DFT results

[TASK] strontium platinum iodide (SrPtI6) [R-3m, No. 166] (remark: doubtful): electron effective mass = 0.17 mₑ
[DFT (PBEsol)] W3MoO12 [Pmm2], +0.5% biaxial strain in the (010) plane (remark: doubtful): electron effective mass = 0.23 mₑ